Computed values

SiHF3* ⟶ SiHF2* + F* at the Si-terminated (011) facet of IrSi (lattice constants b < a < c); RPBE//rev-vdW-DF2 (remark: the path may rise further; only an estimate, as no saddle converged; further bonds break past the saddle; the reactant is unbound in this method, so this means little); E_a from the adsorbed reactant 0.35 eV